Calculated properties

r²SCAN run on Ag2 S6 Sb2 U1 (No. 12) finished: sizes of spin moments (with spin-orbit coupling, U) = 1.77 μB
r2SCAN+U run on Ac2MnCrO6 (Cmmm) finished: sizes of spin moments (with spin-orbit coupling, Mn) = 3.28 μB, sizes of spin moments (with spin-orbit coupling, Cr) = 2.41 μB
r2SCAN+rVV10 run on Ba2 Np1 S6 Ti1 (No. 225) finished: sizes of spin moments (with spin-orbit coupling, Np) = 2.60 μB, net spin moment (with spin-orbit coupling) = 2.85 μB per formula unit
r²SCAN run on Yb(CH3ON)2(HCO2)3 (No. 5) finished: sizes of spin moments (with spin-orbit coupling, Yb) = 0.86 μB, net spin moment (with spin-orbit coupling) = 0.91 μB per formula unit